When Tb3Ga2 (space group I4/mcm) is calculated with r2SCAN, the shortest Ga–Ga distance is 2.77 Å and the shortest Tb–Ga distance is 2.92 Å.

We ran r2SCAN on Y₄O₄S₃ (space group Amm2) and found that its shortest S–S distance is 2.15 Å, its shortest Y–O distance is 2.19 Å and its shortest Y–S distance is 2.91 Å.